Calculations on v(Au)-mediated Re(Au) diffusion in face-centered cubic Au (path: the lowest for long-range travel) with RPBE yield a migration barrier of 1.28 eV.

With PBEsol, we obtain for diffusion of the pair of substitutional As and a vacancy on Si sites along the Σ9 (221)[1-10] symmetric tilt grain boundary in diamond-cubic Si (net charge 0 e) (remark: not checked against measurements; the saddle's electronic state is unsure) a migration barrier (along [1-10]) of 1.41 eV, a migration barrier in the easiest direction minus the bulk's of 0.45 eV and a migration barrier in the easiest direction minus the bulk's, plus the segregation energy of -0.15 eV.